According to LAK with a full core hole on r2SCAN geometries, an O atom (neighbours Zn at 1.90 Å (which has 4 O), Zn at 1.93 Å (5 O), In at 2.05 Å (5 O)) in non-crystalline InGaZnO<sub>4</sub> (defect-free, melt-quenched sample 3, broadened by 1 eV, energy scale aligned to the experimental peak of ZnO) (remark: not checked against measurements; a learned potential made the glass) has an oxygen K-edge photoabsorption cross section at peak 1 of 4 of 0.85 Mb, an O K-edge XANES peak height (absolute cross section, 2nd of 4 peaks) of 0.80 Mb, an O K-edge XANES peak cross-section (peak 3 of 4) of 0.48 Mb and a maximum cross-section of the 4th of 4 peaks in the O K-edge absorption spectrum of 0.48 Mb.